First-principles data

Task: estimate the r2SCAN meta-GGA result for Mn2Ru5RhGa4 (Cm) (+1% (010) biaxial strain) (remark: not the ground state).
Answer: net magnetization 0.48 μB/atom

Task: estimate the MS-PBEl result for C10Br8N2 (P21/c) (remark: doubtful: it includes the strain energy of another functional's geometry).
Answer: formation enthalpy 0.45 eV per atom

Q: What does HSE06 hybrid DFT give for Ag2MnGeSe4 (I-42m)?
A: The formation enthalpy is -0.47 eV per atom.

Q: What does DFT (PBEsol) give for Cu6BiSbSe8 (Amm2) (+3.6% biaxial strain parallel to (001), zero out-of-plane strain) (remark: doubtful: the average over energy may be far from the value at the Fermi level itself, and can even change the other way)?
A: The near-Fermi-level density of states (DOS, window half-width ≈ 0.4 eV) is 0.613 states/eV per atom.

Q: What does PBEsol+DMFT give for CrGa (Fd-3m)?
A: The largest screened d-shell local moment in the paramagnetic phase is 1.339 Bohr magnetons, the maximum short-time (τ = 0) d-shell moment is 2.558 Bohr magnetons and the quasiparticle mass enhancement factor m*/mb is 2.470.

Task: estimate the SevenNet-0 (machine-learned potential) result for Ba3Sr3SnPb2Ge3 (C2).
Answer: formation enthalpy -0.61 eV per atom

Task: estimate the r2SCAN-L result for Hf2Cu2GeSiSb2 (P-4m2).
Answer: near-Fermi-level density of states (DOS, window half-width ≈ 0.2 eV) 0.199 states/eV per atom

Task: estimate the DFT (PBEsol) result for W3Al (P4/mmm) (at the lattice parameters of Nb3Al).
Answer: calculated VBM–CBM gap 0.00 eV

Q: What does r2SCAN meta-GGA give for Cu3AgGa2Al2Te8 (C2) (-0.8% (001) biaxial strain)?
A: The V/N is 27.9 A^3/atom.

Task: estimate the MS1 result for PdGa (Pm-3m).
Answer: near-Fermi-level density of states (DOS, window half-width ≈ 0.2 eV) 0.333 states/eV per atom and mean carrier speed at the Fermi energy 8.916 10⁵ m/s

Q: What does DFT (PBEsol) give for Fe4Ir (I4/m) (-1.2% (100) biaxial strain)?
A: The near-Fermi-level density of states (DOS, window half-width ≈ 0.2 eV) is 0.977 states/eV per atom, the spin polarisation in the vicinity of the Fermi level is 1.25 %, the largest local magnetic moment (spin contribution) is 2.391 Bohr magnetons and the ⟨σ∥⟩ (tension positive) is -3.892 GPa.

Task: estimate the optB86b-vdW result for Pd6Pt (C2/m).
Answer: near-Fermi-level density of states (DOS, window half-width ≈ 0.2 eV) 2.127 states/eV per atom

Q: What does r2SCAN meta-GGA give for Ge (P43212) (+3% biaxial strain in the (100) plane, other dimensions held)?
A: The calculated VBM–CBM gap is 0.44 eV.

Q: What does r2SCAN+D3(BJ) give for α-HgS (-0.75% (11-20) biaxial strain)?
A: The elastic strain energy is 0.500 meV per atom and the ⟨σ∥⟩ (tension positive) is -0.399 GPa.

Task: estimate the r2SCAN meta-GGA result for Nb10Sn7 (P-31m).
Answer: ρ 8.759 g/cm3, mean nearest-neighbour distance 2.794 Å, unit-cell parameter a 8.267 Å, lattice parameter c 5.638 Å and mean radius of the first coordination shell around the tin site 3.017 Å

Q: What does r2SCAN meta-GGA give for KSrSb (P4/nmm)?
A: The V/N is 44.3 A^3/atom.